compound & symmetry & system & functional & result \\
\hline
PtCuAl$_4$ & C2/m & - & PET-OMAD-S (machine-learned potential) & average volume per atom 16.4 Å³ per atom \\
Hf$_3$PtCu$_2$Zn$_3$ & P31m & neutral interstitial C (C$_\text{i}$), 27-atom simulation cell, with respect to the elemental phases & r2SCAN meta-GGA & E$_{form}$ 0.04 eV \\